DFT results

Task: estimate the r2SCAN+rVV10 result for GaMe3 adsorbed on amorphous SiO2 with 4.1 F per nm² (molecular adsorbate, areal density 0.69 nm⁻²) (remark: one small patch, and a learned potential made the glass; the surface is metastable, as it has a lower form).
Answer: shortest nonbonded distance from adsorbate Ga to surface O 2.90 Å